DFT results

Task: estimate the PBEsol on HSE06 geometries result for the (Be<sub>Ga</sub> + Zn<sub>Ga</sub>) complex in gallium mononitride (charge -1, spin 1/2, about C1 symmetry, nucleus: Be with 4 N at 1.80 to 1.83 Å, part of the defect, 1.81 Å from the atom with the most spin).
Answer: ⁹Be Fermi contact parameter 2.48 MHz, dipolar hyperfine coupling constant T of ⁹Be (A∥ = a<sub>iso</sub> + 2T) -0.56 MHz, e²qQ/h (⁹Be) 0.23 MHz and Voronoi atomic spin population ρ 0.001 electrons

Task: estimate the DD-PBE0 on HSE06 geometries result for a defect pair of Be on the Si site and vanadium on the Si site in 4H-carborundum (4H polytype, charge 0, spin 1/2, on the hexagonal site of Si and the quasi-cubic site of Si, about C1 symmetry, nucleus: Be with 3 C at 1.81 to 1.89 Å, part of the defect, 2.26 Å from the atom with the most spin).
Answer: ⁹Be Fermi contact parameter 3.14 MHz, dipolar hyperfine coupling constant T of ⁹Be (A∥ = a<sub>iso</sub> + 2T) -1.49 MHz, e²qQ/h (⁹Be) 1.44 MHz and Voronoi atomic spin population ρ 0.059 electrons

Q: What does r2SCAN on HSE06 geometries give for Be on Al's site next to Sc on Al's site in wurtzite AlN in P63mc (charge 0, spin 1/2, about C1 symmetry, nucleus: Be with 3 N at 1.68 to 1.74 Å, part of the defect, 2.6 Å from the atom with the most spin)?
A: The ⁹Be Fermi contact parameter is 1.29 MHz, the dipolar hyperfine coupling constant T of ⁹Be (A∥ = a<sub>iso</sub> + 2T) is -0.48 MHz, the e²qQ/h (⁹Be) is 1.96 MHz and the Voronoi atomic spin population ρ is 0.003 electrons.

Task: estimate the r2SCAN on HSE06 geometries result for the (Be<sub>Ga</sub> + V<sub>As</sub>) complex in gallium monoarsenide (charge -1, spin 1/2, about Cs symmetry, nucleus: Be with 3 As at 2.20 to 2.21 Å, part of the defect, 4.31 Å from the atom with the most spin) (remark: this charge is never the stable one).
Answer: ⁹Be Fermi contact parameter -0.12 MHz, dipolar hyperfine coupling constant T of ⁹Be (A∥ = a<sub>iso</sub> + 2T) -0.08 MHz, e²qQ/h (⁹Be) 1.65 MHz and Voronoi atomic spin population ρ 0.002 electrons